Crystal; Symmetry; Case; Functional; Computed energy band gap [eV]
CsZnTlF4; I4mm; -; r²SCAN+SOC; 4.50
TiIrCoAl; F-43m; -; PBEsol+SOC; 0.00
F₃INV; P1̄, #2; -; HSE06+D3(BJ); 2.90
Ca₃O₄Sr; Pm3̄m, #221; +1% equibiaxial strain in (001); EV93; 3.67
VCrW; I4mm; -; GGA-PBEsol; 0.00
AgCuF6; P312; +3.6% shear strain between [11-20] and [1-100]; r²SCAN+D4; 0.75
Mg2AlSi; Amm2; on the lattice of Mg2GaSi; HSE06; 0.00
AlSiTe₃; P3̄1m, #162; -; HISS+SOC; 1.69